First-principles data

TaNb2Au6 intermetallic (R-3m, rhombohedral) by r2SCAN meta-GGA → energy of formation -0.1 eV per atom
Zr3Se4Te2 (P3m1, trigonal) by optB88-vdW → energy of formation -1.2 eV per atom
NbTaAl6 intermetallic (P4/mmm, tetragonal) by HSE06 hybrid DFT (remark: doubtful: it includes the strain energy of another functional's geometry) → energy of formation -0.5 eV per atom
La2P (lanthanum phosphide) (Pnnm, orthorhombic) by BLYP → energy of formation -1.0 eV per atom